Simulation summary

| Crystal | Space group | Case | Method | Result |
|---|---|---|---|---|
| ZrRu3B | Pm-3m | - | HSE03+SOC | DOS near EF (about ±0.2 eV) 0.324 states/eV per atom |
| ordered PbGe0.5Si3.5 | R3m | on the lattice of Sn2GeSi7 | SCAN+rVV10 | DOS near EF (about ±0.2 eV) 0.093 states/eV per atom |
| Y2NiN2 | I4/mmm | - | hybrid DFT (HSE06) | DOS near EF (about ±0.2 eV) 0.042 states/eV per atom |
| B33 ZrPd | - | - | DFT (LDA) | DOS near EF (about ±0.2 eV) 0.750 states/eV per atom; Fermi-surface average of vF 2.897 10⁵ m/s |